DFT results

Calculations on Hf_Ga in GaP (charge -1, spin 1, about C3v symmetry, nucleus: P with 4 Ga at 2.35 to 2.36 Å, 5.98 Å from the atom with the most spin, mean of 6 alike) with HSE06 (remark: the isotropic part lacks core polarization) yield a smallest-magnitude principal value of the ³¹P hyperfine tensor of 11.9 MHz, an intermediate-magnitude principal value of the ³¹P hyperfine tensor of 12.5 MHz and a ³¹P principal hyperfine coupling constant (largest in magnitude) of 14.6 MHz.